{"formula": "cubic calcium hexafluorotitanate", "sg": "Fm-3m, no. 225", "xc": "DFT-r2SCAN", "unit-cell edge length a [Å]": 8.241, "density ρ [g/cm3]": 2.396, "nearest-neighbor distance averaged over all atoms [Å]": 1.918}
{"formula": "hexagonal SrCuGe", "sg": "P6_3/mmc, no. 194", "xc": "DFT-r2SCAN", "unit-cell edge length a [Å]": 4.165, "c-axis lattice parameter [Å]": 9.340, "density ρ [g/cm3]": 5.296, "nearest-neighbor distance averaged over all atoms [Å]": 2.721}
{"formula": "orthorhombic BaMg2O3", "sg": "Immm, no. 71", "xc": "DFT-r2SCAN", "unit-cell edge length a [Å]": 3.594, "unit-cell parameter b [Å]": 4.165, "c-axis lattice parameter [Å]": 10.56, "density ρ [g/cm3]": 4.915, "nearest-neighbor distance averaged over all atoms [Å]": 2.149, "shortest Mg nearest-neighbour distance [Å]": 2.019}
{"formula": "L12-ordered PtFe3", "xc": "DFT-r2SCAN", "unit-cell edge length a [Å]": 3.747, "density ρ [g/cm3]": 11.45, "nearest-neighbor distance averaged over all atoms [Å]": 2.649, "mean Fe–neighbor distance (12 nearest neighbors) [Å]": 2.649, "measured": "a = 3.73 Å (L1_2 cubic)"}
{"formula": "trigonal TaW2Mo2C5", "sg": "P3m1, no. 156", "xc": "DFT-r2SCAN", "unit-cell edge length a [Å]": 2.934, "c-axis lattice parameter [Å]": 14.20, "density ρ [g/cm3]": 12.56, "nearest-neighbor distance averaged over all atoms [Å]": 2.194}
{"formula": "B2NP", "sg": "I-42d", "case": "at 6 GPa", "xc": "DFT-r2SCAN", "unit-cell edge length a [Å]": 4.084, "c-axis lattice parameter [Å]": 8.056, "density ρ [g/cm3]": 3.293, "nearest-neighbor distance averaged over all atoms [Å]": 1.701, "shortest B nearest-neighbour distance [Å]": 1.629, "maximum first-shell B–neighbour separation r_max [Å]": 1.629}
{"formula": "rhombohedral LaFBrI", "sg": "R3m, no. 160", "xc": "HSE06+D3", "unit-cell edge length a [Å]": 4.247, "c-axis lattice parameter [Å]": 22.89, "density ρ [g/cm3]": 5.081, "nearest-neighbor distance averaged over all atoms [Å]": 2.835}
{"formula": "trigonal InAlN2", "sg": "P3m1, no. 156", "case": "biaxially strained by -0.5% in the (11-20) plane", "xc": "DFT-r2SCAN", "unit-cell edge length a [Å]": 3.300, "c-axis lattice parameter [Å]": 5.429, "density ρ [g/cm3]": 5.484, "nearest-neighbor distance averaged over all atoms [Å]": 1.945, "shortest In nearest-neighbour distance [Å]": 2.093, "maximum first-shell In–neighbour separation r_max [Å]": 2.177}